{"formula": "hexagonal Al₃Hf₃Ir₂Rh(101̄0) surface", "sg": "P6̄2m, No. 189", "case": "d_slab = 18.6 Å", "xc": "GGA-PBEsol", "surface energy [J/m²]": 2.42}
{"formula": "LaRhPdSbAs", "sg": "P4/nmm", "case": "(100) surface, 17.9 Å film", "xc": "r2SCAN+SOC", "remark": "doubtful: it includes the strain energy of another functional's geometry", "surface energy [J/m²]": 1.07}